Simulation summary

| Compound | Symmetry | System | Method | Remark | Result |
|---|---|---|---|---|---|
| underdense amorphous InGaZnO4 of density 5.53 g/cm³ | - | O atom (neighbours Zn at 1.95 Å (which has 4 O), In at 2.08 Å (5 O), In at 2.08 Å (5 O); 3.44 Å from the defect) at an O vacancy with one H 3.2 Å away (charge 0; as H on metal; the missing O was bonded to 3 In and 1 Ga; the metals nearest to the vacant site are In at 1.9 Å, Zn at 2.1 Å, In at 2.3 Å, Ga at 3.0 Å and Ga at 3.5 Å) | LAK on r2SCAN geometries | a learned potential made the glass; this form is never the stable one in HSE06 | s-like net spin within the atom's PAW radius 0.006 electrons; l = 1 projected spin population in the atom's PAW augmentation sphere 0.055 electrons |
| amorphous 2:1:1 indium-gallium-zinc oxide | - | Zn atom (bonded to 4 O at 1.89 to 2.29 Å), quenched structure 8, no defects | r2SCAN with semicore states | such values missed their lab check; a learned potential made the glass | QCC C_Q for Zn-67 -32.7 MHz |
| gaseous XeF | - | name: xenon monofluoride | binary-encounter-Bethe (BEB) theory on G0W0 levels//ωB97X-D3(BJ) | not checked against measurements | Maxwellian electron-impact ionization rate coefficient at Te = 2 eV 7.1e-17 m³/s; Maxwellian electron-impact ionization rate coefficient at Te = 3 eV 8.1e-16 m³/s; Maxwellian electron-impact ionization rate coefficient at Te = 5 eV 6.5e-15 m³/s; Maxwellian electron-impact ionization rate coefficient at Te = 10 eV 3.8e-14 m³/s |
| pristine ZrN(100) | - | ordered monolayer of the amine C18H39N (R-NH2 → RNH2*, R = octadecyl), coverage 4.77 molecules nm⁻², 1 per surface cell | rev-vdW-DF2 | this kind of calculation missed its lab check; such changes were mostly too negative; its size may be too small, as electrons can leak through the layer | WF shift vs. uncoated substrate -1.12 eV |
| wurtzite-type ZnO with sodium substituted on 25% and boron on 25% of the cation sites | - | stress-free, Zn24Na12B12O48 SQS supercell, one configuration | r2SCAN+rVV10 | not checked against measurements | open-circuit LA velocity along c, vL^D 5.34 km s⁻¹ |
| HF2⁻-mediated Sn–O bond breaking with NH4⁺ participation in the SnO2 model compound Sn(OH)3-OSn(OH)3 in water | - | 3 extra explicit H2O, [preassociated etchant] = 1 M, via initial coordination of the entering group to the metal | ωB97M-V/C-PCM//B3LYP-D4 | this method missed its lab check; includes the metal's uptake of water; the metal may hold too few waters; forms with a further bridge, which can be much lower, were left out | Gibbs free energy of association of the separated reactants into the reactant complex at 25 °C -97.2 kJ mol⁻¹; ΔG‡(TS1) vs. separated reactants (Sn–F formation + H transfer, 25 °C) -89.8 kJ mol⁻¹; G_rel of the 1st intermediate (intact bond, new metal-bound group other than H2O, T = 25 °C, referenced to separated reactants) -141.1 kJ mol⁻¹; Gibbs energy of the Sn–F bond-forming transition state (TS2) at 25 °C measured from the reactants at infinite separation -102.2 kJ mol⁻¹; ΔG(IM2) relative to isolated reactants (bond unbroken, new metal-bound group other than H₂O, T = 25 °C) -164.3 kJ mol⁻¹; ΔG‡ for Sn-O bond cleavage via TS3 measured from the separated reactants at 25 °C -115.3 kJ mol⁻¹ |
| orthorhombic Si2N2O | Cmc21, #36 | Al substituting for Si neighboring a N monovacancy (Al_Si–V_N), lowest-energy configuration for each charge state | HSE06 hybrid DFT | the pair may not be bound; not checked against measurements | V_rel (q = -2, EF = VBM) 10.2 Å³; defect relaxation volume in charge state -2 at EF = E_CBM -8.3 Å³; gradient of formation energy against tensile biaxial strain, (001) plane, charge -2, p-type limit (EF at VBM) -297 meV/%; strain sensitivity of the charged-state formation energy at the VBM, q = -2, uniaxial tensile stress along [100], signed per unit tensile strain -119 meV/% |
| CH3 adsorbed on Mo(110) already carrying 5.3 Cl adatoms per square nanometre | - | cell cross-section 1.12 nm^2 | r2SCAN+rVV10//rev-vdW-DF2 | the same calculation in rev-vdW-DF2 missed its lab check on clean surfaces; the layer rearranges into a higher form than its reference, and a lower one may exist | energy of adsorption (negative = exothermic) -1.97 eV; ΔE_ads relative to the clean surface (positive = weaker adsorption) 0.68 eV |